B2 iron monoaluminide, +2% biaxial strain in the (001) plane, other dimensions held by DFT-PBEsol => total magnetic moment per atom 0.38 μB/atom
Nd2PdO4 [I4/mmm] by DFT-PBE (remark: doubtful) => total magnetic moment per atom 0.88 μB/atom
trigonal F₆LiMn₂ [P321, #150] by PBE+U => total magnetic moment per atom 1.00 μB/atom
orthorhombic BaO₆Ru₂Sr [Imm2, #44] by DFT-PBEsol => total magnetic moment per atom 0.33 μB/atom
cubic praseodymium hexaboride [Pm3̄m, #221] by DFT-PBEsol (remark: not the ground state) => total magnetic moment per atom 0.32 μB/atom
BaCoSO [Cmcm] by PBEsol+U => total magnetic moment per atom 0.75 μB/atom
orthorhombic Ag₂F₇FeGa [Imma, #74] by DFT-r2SCAN => total magnetic moment per atom 0.00 μB/atom
ZrMnGe [Pnma] by DFT-PBE => total magnetic moment per atom 0.00 μB/atom